Computed values

HSE12s+SOC gives Nb2In5(100) surface [P4/mbm, No. 127] (5.0 Å film) (remark: doubtful: it includes the strain energy of another functional's geometry) a γ_surf of 1.23 J/m2.
PBEsol gives the (110) surface of AuAgIn [I4mm] (10.1 Å film) a γ_surf of 0.57 J/m2.
r2SCAN gives Ba2SnTe3(11-20) surface [P-3m1, No. 164] (11.9 Å film) a γ_surf of 0.44 J/m2.
PBEsol predicts that CaRuBN(100) surface [P4/nmm, No. 129] (5.4 Å film) has a γ_surf of 1.82 J/m2.
r²SCAN+rVV10 gives IrIn2(101) surface [I4/mcm, No. 140] (6.4 Å film) a γ_surf of 1.09 J/m2.
HSE06 predicts that NaFeH3(11-20) surface [P63/mmc, No. 194] (5.0 Å film) (remark: doubtful: it includes the strain energy of another functional's geometry) has a γ_surf of 0.02 J/m2.
r²SCAN+rVV10 gives the (001) surface of NiCu3 [Pmmn] (4.3 Å film) a γ_surf of 2.02 J/m2.
optB88-vdW gives the (101) surface of HfSb2 (hafnium diantimonide) [I4/mcm, No. 140] (6.8 Å film) (remark: doubtful: it includes the strain energy of another functional's geometry) a γ_surf of 0.88 J/m2.